strontium orthogermanate (Sr2GeO4) (P2_1/m), P = 4 GPa by r2SCAN+D3(BJ)-ATM (remark: without LO-TO splitting) => maximum zone-center phonon frequency (no LO-TO splitting) 773 1/cm
α-rhombohedral boron, +2.25% strain along [11-20], no Poisson relaxation by r2SCAN meta-GGA (remark: without LO-TO splitting) => maximum zone-center phonon frequency (no LO-TO splitting) 1173 1/cm
Rb3BAs2 (C2/c) by DFT (PBEsol) (remark: without LO-TO splitting) => maximum zone-center phonon frequency (no LO-TO splitting) 973 1/cm
KLiTlSb (R3m) by DFT (PBEsol) (remark: without LO-TO splitting) => maximum zone-center phonon frequency (no LO-TO splitting) 357 1/cm
Nb2CoSi2 (Immm) by HISS (remark: without LO-TO splitting) => maximum zone-center phonon frequency (no LO-TO splitting) 500 1/cm
Zr6NiIn2 (P-62m) by SevenNet-l3i5 (machine-learned potential) (remark: without LO-TO splitting) => maximum zone-center phonon frequency (no LO-TO splitting) 204 1/cm
Tl2SnZn2Te4 (C2/m) by DFT-LDA (remark: without LO-TO splitting) => maximum zone-center phonon frequency (no LO-TO splitting) 183 1/cm
Hf2Au3Cu (P4mm) by DFT (PBEsol) (remark: without LO-TO splitting) => maximum zone-center phonon frequency (no LO-TO splitting) 173 1/cm
scandium(III) selenide (Sc2Se3) (Immm), +1% strain along [010], no Poisson relaxation by DFT (PBEsol) (remark: without LO-TO splitting) => maximum zone-center phonon frequency (no LO-TO splitting) 278 1/cm
IrGe (P6_3/mmc) by PET-OMAD-S (machine-learned potential) (remark: without LO-TO splitting) => maximum zone-center phonon frequency (no LO-TO splitting) 227 1/cm
KLi2SbS4 (I-42m) by HSE06 hybrid DFT (remark: without LO-TO splitting) => maximum zone-center phonon frequency (no LO-TO splitting) 391 1/cm
LaBiO2S (I4mm) by r2SCAN meta-GGA (remark: without LO-TO splitting) => maximum zone-center phonon frequency (no LO-TO splitting) 454 1/cm
Au2CdSnTe4 (I-42m) by PET-OMAD-S (machine-learned potential) (remark: without LO-TO splitting) => maximum zone-center phonon frequency (no LO-TO splitting) 168 1/cm
ordered In0.25Al0.5Ga0.25As0.25Sb0.75 (Pm) by r2SCAN meta-GGA (remark: without LO-TO splitting) => maximum zone-center phonon frequency (no LO-TO splitting) 326 1/cm
NbRh2 (Cmmm) by r2SCAN meta-GGA (remark: without LO-TO splitting) => maximum zone-center phonon frequency (no LO-TO splitting) 239 1/cm
Sc2PbSnO6 (R3), ε_biax = +2% in the (0001) plane by SevenNet-l3i5 (machine-learned potential) (remark: without LO-TO splitting) => maximum zone-center phonon frequency (no LO-TO splitting) 601 1/cm
In6AlP5As2 (R3m) by PET-OMat-S (machine-learned potential) (remark: without LO-TO splitting) => maximum zone-center phonon frequency (no LO-TO splitting) 416 1/cm
ordered Mg0.5Zn0.5O (P4/mmm), ε_[110] = -3%, uniaxial by DFT (PBEsol) (remark: without LO-TO splitting) => maximum zone-center phonon frequency (no LO-TO splitting) 492 1/cm
MgNi3S4 (P-43m) by r2SCAN meta-GGA (remark: without LO-TO splitting) => maximum zone-center phonon frequency (no LO-TO splitting) 465 1/cm
cristobalite-type aluminum orthophosphate (I-4), ε_[100] = +1.5%, uniaxial by r2SCAN meta-GGA (remark: without LO-TO splitting) => maximum zone-center phonon frequency (no LO-TO splitting) 1130 1/cm
Hf2TiO6 (P-3m1) by HSE06+D3(BJ) (remark: without LO-TO splitting) => maximum zone-center phonon frequency (no LO-TO splitting) 601 1/cm
ordered Sn0.25Si0.75O2 (P2/m) by r2SCAN meta-GGA (remark: without LO-TO splitting) => maximum zone-center phonon frequency (no LO-TO splitting) 945 1/cm
SrInB2O6 (R-3) by r2SCAN meta-GGA (remark: without LO-TO splitting) => maximum zone-center phonon frequency (no LO-TO splitting) 1248 1/cm
Mg3Cd2HgS6 (P3m1) by DFT (PBEsol) (remark: without LO-TO splitting) => maximum zone-center phonon frequency (no LO-TO splitting) 384 1/cm